Q: What does HSE06 give for a neutral vacancy on the zinc sublattice (site 3 of 7) in MgZn$_{7}$S$_{7}$Te [P1] (32-atom cell, from the pure elements) (remark: doubtful: it includes the strain energy of another functional's geometry)?
A: The E$_{form}$ is 2.62 eV.

Q: What does TM give for Cu$_{2}$In$_{2}$SeS$_{3}$ [C2] (remark: doubtful: it includes the strain energy of another functional's geometry)?
A: The formation enthalpy is -0.44 eV per atom.

Q: What does LDA give for a neutral vacancy on the titanium sublattice (5-fold site) in Zr$_{5}$Ti$_{5}$Ge$_{6}$ [Amm2] (32-atom cell)?
A: The near-Fermi-level density of states (DOS, window half-width ≈ 0.4 eV) is 0.668 states/eV per atom.

Task: estimate the HSE06 result for Mn2ZnC [P63/mmc].
Answer: computed band-gap energy 0.00 eV

Task: estimate the r2SCAN+SOC result for La substituting for Sr in SrNi2Si2N [I4/mmm] (1 in 5).
Answer: near-Fermi-level density of states (DOS, window half-width ≈ 0.4 eV) 0.356 states/eV per atom

Q: What does r2SCAN+SOC give for Ca$_{5}$TaN$_{4}$F$_{2}$ [Amm2] (remark: doubtful: a missing or small moment may come from starting with too little spin, or none)?
A: The near-Fermi-level density of states (DOS, window half-width ≈ 0.4 eV) is 0.197 states/eV per atom.

Task: estimate the optPBE-vdW result for Pu4As3P [Pm-3m].
Answer: near-Fermi-level density of states (DOS, window half-width ≈ 0.4 eV) 2.863 states/eV per atom, spin polarization near E$_{F}$ 97.81 % and largest local magnetic moment (spin contribution) 4.967 μB

Q: What does HSE06 give for a (110)-oriented film of GdCu$_{2}$In (about 9 Å thick, with Ti for the outermost Gd)?
A: The electron work function is 4.12 eV.

Q: What does PBEsol give for the (100) face of MgNiP [P4/nmm] (5.6 Å film)?
A: The electron work function is 4.23 eV.

Q: What does PBEsol give for the (110) face of RbCuC$_{2}$ [P4/mmm] (9.5 Å film)?
A: The computed band-gap energy is 1.68 eV.

Q: What does r2SCAN give for cesium incorporated on the rubidium sublattice (site 2 of 2) in Rb$_{2}$PdF$_{2}$Cl$_{2}$ [Pmm2] (1 in 8)?
A: The lattice constant a is 3.967 Å, the lattice constant b is 6.845 Å, the c lattice constant is 6.754 Å, the mean distance between the dopant and its 4 nearest neighbours is 3.028 Å and the per-atom volume change ΔV/V$_{0}$ is 1.715 %.

Q: What does r2SCAN give for Ni4AgPdSn8 [C2/m]?
A: The computed band-gap energy is 0.00 eV.